## K4P3 (Cmcm)
r2SCAN+rVV10 results
daylight through a 10 nm film: 84 %
width of hyperbolic range: 0.72 eV
mean interband ε2 from 800 to 2500 nm: 0.42

## monoclinic Rb$_{2}$UPu$_{2}$S$_{6}$ (#12)
r2SCAN+rVV10 results
computed least direct gap: 0.64 eV

## orthorhombic Y$_{6}$RuZn$_{5}$ (#65)
DFT (r2SCAN) results
bulk modulus: 72 GPa

## orthorhombic TlUTiTe$_{5}$ (#51)
r2SCAN+rVV10 results
electrons per atom (filled shells, Tl 6s): 2.0
band centre from the Fermi level (filled shells, Tl 6s): -5.47 eV
electrons per atom (filled shells, Tl 6p): 0.9
electrons per atom (filled shells, U 6d): 2.6
electrons per atom (filled shells, U 5f): 3.0
band centre from the Fermi level (filled shells, U 5f): -0.72 eV